Computed values

* hcp palladium (P6₃/mmc): r²SCAN (remark: doubtful) density of electronic states g(E) within roughly 0.4 eV on either side of the Fermi level 1.646 states/eV per atom
* orthorhombic Pb₂Si₂CGe₃ (Pmm2): SCAN density of electronic states g(E) within roughly 0.4 eV on either side of the Fermi level 0.274 states/eV per atom
* trigonal CoMnAg₂O₄ (P3̄m1), (1,1) superlattice: PBE+U (remark: doubtful: the run may have ended in a false, metastable or unconverged electronic or spin state) density of electronic states g(E) within roughly 0.4 eV on either side of the Fermi level 0.321 states/eV per atom, degree of spin polarisation around EF 28.28 %, maximum spin magnetic moment on a single atom 3.759 μB
* monoclinic ReMoS₂Se₂ (Cm): LDA (VWN) density of electronic states g(E) within roughly 0.4 eV on either side of the Fermi level 0.396 states/eV per atom
* monoclinic SnCuAg₂ (Pm): GGA-PBEsol density of electronic states g(E) within roughly 0.4 eV on either side of the Fermi level 0.265 states/eV per atom
* monoclinic GaAlNP (Pc), (2,2) superlattice: DFT-LDA density of electronic states g(E) within roughly 0.4 eV on either side of the Fermi level 0.075 states/eV per atom
* AgAuCuIn (Pmm2), 1 + 1 superlattice: DFT-LDA density of electronic states g(E) within roughly 0.4 eV on either side of the Fermi level 0.290 states/eV per atom
* orthorhombic VTiO₄ (Pnc2): SCAN density of electronic states g(E) within roughly 0.4 eV on either side of the Fermi level 0.226 states/eV per atom, degree of spin polarisation around EF 99.73 %, maximum spin magnetic moment on a single atom 1.012 μB